First-principles data

At the HSE06 on r²SCAN geometries level, a Ga atom (bonded to 4 O; 2.52 Å from the defect) at interstitial H (charge +1; as a hydroxyl; nearest metals Ga at 2.3 Å, Ga at 2.3 Å, Ga at 2.5 Å, Ga at 2.5 Å and Ga at 3.1 Å) in amorphous Ga2O3 (remark: such values missed their lab check; a learned potential made the glass) shows a ⁷¹Ga quadrupole coupling constant (C_Q) of 6.8 MHz.
According to DD-RSH-CAM, an Ar interstitial defect in Si$_{2}$CN$_{4}$ (No. 41) (remark: the carriers may be the host's own; a lower state may be missing; this method missed its lab check) has an upper limit of the stable charge-state range of 0.00 e.
According to r2SCAN, a Ga atom (bonded to 5 O at 1.89 to 1.96 Å) in amorphous Ga-Zn oxide (Ga:Zn = 2:1) (defect-free, quenched sample 6) (remark: such values missed their lab check; a learned potential made the glass) has a ⁷¹Ga quadrupole coupling constant (C_Q) of -8.0 MHz and a quadrupolar asymmetry of 0.82.
According to CCSD(T)//ωB97X-D3(BJ), the gas-phase dissociative ionization e⁻ + Ge(OMe)4 → Ge(OMe)3⁺ + OCH3 + 2 e⁻ (remark: not checked against measurements) has a thermodynamic threshold (T = 0 K) of 11.03 eV.
At the ωB97X-D3(BJ) level, the gas-phase proton-transfer reaction SiHCl$_{2}$OCH$_{3}$ + CH$_{3}$OH → SiCl$_{2}$(OCH$_{3}$)$_{2}$ + H$_{2}$ shows a Si-O bond length in the first product (bond formed by the reaction) of 1.61 Å, a first-product Mayer bond order for the newly created Si–O bond of 1.29, a first product's Hirshfeld charge on silicon of 0.46 e, a length of the new H-H bond in the second product of 0.76 Å and a Mayer bond order of the newly formed hydrogen–hydrogen bond in the second product of 1.00.
According to r2SCAN, an O atom (bonded to 4 Zn; 2.84 Å from the defect) at interstitial H (charge +1; as a hydroxyl; nearest metals Zn at 2.4 Å, Zn at 2.4 Å, Zn at 2.5 Å, Zn at 2.6 Å and Zn at 2.7 Å) in indium zinc oxide (amorphous, 1 In per 5 Zn) (remark: not checked against measurements; a learned potential made the glass; includes a lasting rearrangement of the glass; without the cell's charged background, about 0.2 eV higher per unit of positive charge; with the core hole its sign may differ) has a ΔE$_{B}$(O 1s, initial state) with respect to the pristine-film O average of 0.01 eV and a defect-induced initial-state shift in the O 1s binding energy of the same atom of -0.05 eV.
According to HSE06 on r²SCAN geometries, an O atom (bonded to 1 In, 1 Ga and 2 Zn; 2.51 Å from the defect) at interstitial H (charge -1; as H on metal; nearest metals Zn at 1.7 Å, In at 2.0 Å, Ga at 3.0 Å, In at 3.3 Å and Zn at 3.4 Å) in amorphous indium gallium zinc oxide with an atomic ratio of In:Ga:Zn = 3:2:1 (remark: such values missed their lab check; a learned potential made the glass; usually not the lowest form at this charge; includes a lasting rearrangement of the glass) has a ¹⁷O quadrupole coupling constant (C_Q) of -3.52 MHz.
According to HSE06, a missing Zn atom neighboring a Ga-on-Zn antisite defect in InGaZnO$_{4}$ (No. 10) (with its cations ordered, net spin 1 μB at charge 0 and 0 μB at charge -1) (remark: one charge is never the lowest (negative U); such energies were too low in their lab check) has a vertical optical emission energy, conduction band to defect, charge 0 before capture of 1.05 eV, a vertical photoionization energy for electron emission from charge state -1 of 3.01 eV and a vertical photoionisation energy for hole release from charge state 0 of 1.96 eV.
At the rev-vdW-DF2 level, the band of the Si-N stretch of NH2 bonded to Si (mixed with the motion of the slab's own bonds; 5 modes per cell) at the reacting site before the step Ru(dmbd)(CO)3 → Ru(dmbd)(CO)2* + CO (dmbd = 2,3-dimethylbutadiene) on β-Si$_{3}$N$_{4}$(0001) with 6.0 NH$_{2}$/nm² and 6.0 NH/nm² (1.5 nm² cell) (remark: not checked against measurements) shows an IR band intensity per simulation cell (electric field along the surface normal) of 99 km/mol.
According to r2SCAN, H interstitial in amorphous In-Si-O (In:Si = 14:1) (mean over samples, Fermi level at the conduction band minimum, against ½H2) (remark: a learned potential made the glass; the activation energy is too high, to judge by measurements on In-Ga-Zn oxides) has a combined formation (lowest) and long-range migration energy, E$_{f}$ + E$_{b}$, in the +1 charge state of -0.36 eV.
At the LAK on r²SCAN geometries level, an O atom (bonded to 2 In, 1 Ga and 1 Zn; 3.52 Å from the defect) at an O vacancy (charge 0; the missing O was bonded to 2 In, 1 Ga and 1 Zn; nearest metals Zn at 1.7 Å, Ga at 1.7 Å, In at 2.4 Å, In at 2.4 Å and Ga at 3.3 Å) in amorphous indium gallium zinc oxide with an atomic ratio of In:Ga:Zn = 4:1:1 (remark: such values missed their lab check; a learned potential made the glass) shows a ¹⁷O quadrupole coupling constant (C_Q) of 2.38 MHz.
At the r²SCAN on HSE06 geometries level, a Tc dopant on a Si site in zinc blende Si$_{0.5}$Ge$_{0.5}$ (an ordered alloy, charge 0, spin 1/2, about D2d symmetry, nucleus: Ge with 3 Si at 2.40 to 2.41 Å and 1 Tc at 2.42 Å, 2.42 Å from the atom with the most spin, mean of 4 alike) shows a ∫(ρ↑ − ρ↓) dV over the atom's Voronoi cell of -0.020 electrons.
According to PBE0-D3(BJ)//ωB97X-D3(BJ), the reactant complex of the gas-phase abstraction Rh(MeCp)(chd) + CH3 → Rh(cyclo[CH2CHCHCHCHCH])(MeCp) + CH4 (doublet; chd: 1,3-cyclohexadiene) (remark: not checked against measurements) has an enthalpy change from the free reactants at 298 K of -29.6 kJ/mol.
At the r2SCAN level, anatase TiO$_{2}$ (I41/amd) with a 6.25% Zr fraction on the Ti sublattice (1.8×10²¹ cm⁻³) (periodic array of neutral dopants, at the undoped r2SCAN lattice, no spin-orbit coupling) (remark: not checked against measurements) shows a dopant-induced VB edge shift (host-core reference) of -0.025 eV, a remaining spectral weight at the top of the valence band of 98 %, a projection of the VBM state onto Zr of 0.2 %, a shift of the conduction band minimum on doping, referenced to the host atomic cores of 0.026 eV, a spectral weight P$_{Km}$(k) of the conduction band edge state of 93 % and a zirconium character of the conduction band edge of 0.9 %.
At the RPBE//r²SCAN+rVV10 level, the etch reaction MgO(s) + 2 HCl(g) + PEt3(g) → MgCl2(PEt3)(g) + H2O(g) of MgO in its bulk form (Fm-3m) (remark: only r2SCAN+rVV10 has a lab check's verdict) shows an energy of the overall reaction per atom removed of -0.36 eV.
According to PBEsol on r²SCAN geometries, an extra Rh atom in amorphous W39Si23N38 (relaxed from the largest voids, mean over sites) (remark: not checked against measurements; a learned potential made the glass; an estimate, as the glass settled further at some sites; the glass settled further at some sites) has a solution energy relative to bulk Rh of -0.28 eV.